Simulation summary

compound & space group & case & method & remark & result \\
\hline
Ti5Al2C3 & No. 166 & +1% biaxial strain in the (11-20) plane & HSE12 & - & DOS within ~0.2 eV of E_F 0.211 states/eV per atom \\
MgCdSn4O6 & No. 6 & - & HSE06+D3(BJ) & - & computed E_g 0.66 eV \\
CrSeS & No. 156 & - & PBEsol+DMFT & - & computed E_g 0.00 eV \\
TaW3S8 & No. 44 & at 3 GPa & SCAN+rVV10 & - & mean atomic volume 17.3 A^3/atom \\
Zr2CoRuSi2 & No. 12 & - & LDA (VWN) & - & DOS within ~0.2 eV of E_F 0.573 states/eV per atom \\
CuInSn & No. 216 & +1% uniaxial strain along [100] & DFT-PBEsol & - & computed E_g 0.00 eV \\
SrMoPO2 & P4/mmm & at 4 GPa & MS2 & - & mean atomic volume 15.3 A^3/atom \\
Pd2Bi & Cmc21 & on the lattice of Pd2Sb & DFT-r2SCAN & - & DOS within ~0.4 eV of E_F 0.302 states/eV per atom; Voigt–Reuss–Hill shear modulus 36.50 GPa; Hill Young's modulus E_H 102.3 GPa; Poisson's ratio (Voigt–Reuss–Hill average) 0.401; polycrystalline longitudinal sound velocity 4.085 km/s; transverse sound velocity v_t of the polycrystalline aggregate 1.658 km/s \\
Ba2CdSe2F2 & No. 115 & - & WC & - & computed minimum direct band gap 1.855 eV \\
HfPtNi2Al4 & No. 160 & - & SevenNet-0 (machine-learned potential) & - & C44 31.59 GPa; Poisson's ratio (Voigt–Reuss–Hill average) 0.380; polycrystalline longitudinal sound velocity 4.489 km/s; transverse sound velocity v_t of the polycrystalline aggregate 1.978 km/s; elastic Debye temperature θ_D 271.5 K \\
CsCoS2 & R3m & - & MVS & doubtful & m_e* 0.65 m0 \\
In3Al2Sb3As2 & Cm & - & DFT-HSE06 & - & shortest bond length from In to its first coordination sphere 2.647 Å; first-shell In bond distance (max.) 2.823 Å \\
Ni2Cu7 & No. 162 & - & DFT-PBEsol & - & mean atomic volume 11.0 A^3/atom \\
Nd2CuO4 & No. 139 & - & DFT-r2SCAN & - & net magnetization 0.82 μB per atom \\
Nb6WFe & Amm2 & on the lattice of V6WFe & DFT-PBEsol & - & DOS within ~0.2 eV of E_F 0.594 states/eV per atom \\
cubic BaFeO3 & - & -1.2% uniaxial strain along [001] & DFT (LDA) & - & DOS within ~0.2 eV of E_F 0.232 states/eV per atom; spin polarization near the Fermi level -19.68 %; largest local magnetic moment (spin contribution) 2.843 μ_B \\
Cu2AlInO4 & No. 166 & - & DFT-PBEsol & doubtful & average high-frequency dielectric constant 5.627; n_∞ (orientational average) 2.372 \\
CrCo2Te4 & C2/m & - & DFT-r2SCAN & - & DOS within ~0.2 eV of E_F 0.355 states/eV per atom; spin polarization near the Fermi level 67.88 %; largest local magnetic moment (spin contribution) 2.976 μ_B \\
SrAuAs & No. 187 & - & DFT-PBEsol & - & DOS within ~0.2 eV of E_F 0.254 states/eV per atom; average Fermi velocity 3.868 10⁵ m/s; Voigt–Reuss–Hill shear modulus 31.72 GPa; Hill Young's modulus E_H 81.70 GPa; C11 140.7 GPa; C12 72.17 GPa \\
TiWRu3Co2Ni & I212121 & at 4 GPa & MACE-MPA-0 (machine-learned potential) & - & mean atomic volume 12.9 A^3/atom \\
Nb3MoSe2Te6 & No. 156 & - & rev-vdW-DF2 & - & mean atomic volume 25.0 A^3/atom \\
CdMoF6 & No. 148 & - & DFT-PBEsol & - & net magnetization 0.25 μB per atom \\
Na2BeGeAs2 & P3m1 & - & DFT-PBEsol & - & mean atomic volume 21.2 A^3/atom \\
Pt4CuAl5 & P4/mmm & - & MACE-MPA-0 (machine-learned potential) & - & enthalpy of formation -0.80 eV atom⁻¹ \\
Sr2RuS4 & No. 139 & at 1 GPa & DFT-r2SCAN & - & a-axis length 4.526 Å; lattice constant c 15.38 Å; density 4.266 g/cm^3; average nearest-neighbor distance 2.525 Å; shortest bond length from Ru to its first coordination sphere 2.263 Å; first-shell Ru bond distance (max.) 2.527 Å \\
CdCo3V4O12 & Im-3 & - & DFT-r2SCAN & - & net magnetization 0.65 μB per atom \\
Sr2UCdO6 & No. 225 & - & DFT-HSE06 & - & density 6.678 g/cm^3; average nearest-neighbor distance 2.255 Å; a-axis length 8.519 Å; average distance from the Sr site to its 12 nearest neighbors 3.013 Å \\
Y2Co6Al3B & No. 187 & - & DFT-HSE06 & doubtful & net magnetization 0.71 μB per atom \\
MgLaIrGe2 & No. 119 & +2.4% uniaxial strain along [001] & DFT (LDA) & - & computed E_g 0.00 eV \\
CsGeO6Cl & No. 149 & -0.8% uniaxial strain along [11-20] & optB88-vdW & - & m_e* 0.66 m0 \\
Mn2Fe3Rh2Ni3 & No. 123 & - & PET-OMat-S (machine-learned potential) & - & enthalpy of formation -0.02 eV atom⁻¹ \\
CsNpAgS3 & No. 63 & +3.6% biaxial strain in the (001) plane & DFT-r2SCAN & - & net magnetization 0.50 μB per atom \\